[DFT-HSE06] monoclinic HfO2 in P21/c, interstitial Au, charge 0, spin 1/2, about C1 symmetry, nucleus: Hf with 7 O at 2.03 to 2.29 Å, 4.39 Å from the atom with the most spin (remark: hardly checked against measurements for such a metal; this charge is never the stable one; the isotropic part lacks core polarization): isotropic ¹⁷⁷Hf hyperfine coupling a = 28.8 MHz, axial ¹⁷⁷Hf hyperfine coupling b (A∥ = a + 2b) = 1.51 MHz